hexagonal Ti2AlC(0001) on an α-BaCu2Se2(100) substrate; r²SCAN+rVV10 with HSE06 band edges (remark: this method failed a lab check: a barrier's change between two metals on one substrate); n-type SBH: 0.62 eV; p-type SBH: 1.07 eV
P31c Si3N4(10-10) on P63mc GaN(11-20); r²SCAN+rVV10; ideal work of separation: 2.42 J/m^2; shortest interfacial contact distance: 1.83 Å; interface dipole barrier: 2.17 eV
YZn12/ZnSe(110) contact; DFT (r2SCAN); interfacial energy γ: 0.69 J/m^2
CoAl(110) on a B-terminated aluminium diboride-structured HfB2(0001) substrate; r²SCAN+rVV10; ideal work of separation: 4.53 J/m^2; min(W_sep, 2γ_metal): 4.53 J/m^2; contact angle: 46 degrees; equilibrium interfacial distance d_0: 1.86 Å
film of orthorhombic NiSi(001) on cubic NaCl(100); r²SCAN+rVV10 (remark: this method failed a lab check: work of separation); ideal work of separation: 0.35 J/m^2
cubic CuBr(100) grown on tetragonal ZnGeAs2(100), fit 2; r²SCAN+rVV10 with dielectric-dependent hybrid r²SCAN band edges (remark: not checked against measurements); VBO (CuBr relative to ZnGeAs2): -0.59 eV; CBO (CuBr relative to ZnGeAs2): 1.11 eV
Ti5Si3/Si(100) contact, with N segregated at the interface; DFT (r2SCAN); interfacial energy γ: 0.52 J/m^2
amorphous Si0.7Ga0.3O1.13N0.48 on top of GaN; DFT (r2SCAN) (remark: a learned potential made the glass); insulator mass density ρ: 2.935 g/cc; insulator's high-frequency relative permittivity ε_∞: 2.753
Ir(001) on a HfO2(001) (tetragonal zirconia type) substrate; r²SCAN+rVV10 with HSE06 band edges; n-type SBH: 2.55 eV
MgLa/ZnO(0001) contact; r²SCAN with HSE06 band edges (remark: this method failed its lab check); n-type SBH: -0.17 eV; p-type SBH: 2.67 eV
Pt2Si/Si(110) contact, with Hf segregated at the interface; r²SCAN with HSE06 band edges (remark: this method failed its lab check); n-type SBH: 0.71 eV; p-type SBH: 0.41 eV
P3121 Te(10-10) on R-3m RbSmO2(0001); r²SCAN+rVV10 with HSE06 band edges (remark: 4f levels left out); VBO (Te relative to RbSmO2): 0.33 eV; CBO (Te relative to RbSmO2): -4.15 eV